Simulation summary

formula; symmetry; theory; remark; energy of mixing from CdTe and HgTe in the F-43m structure [meV/atom]
CdHgTe2; P-4m2; PBEsol+D3(BJ); doubtful: it includes the strain energy of another functional's geometry; 3.597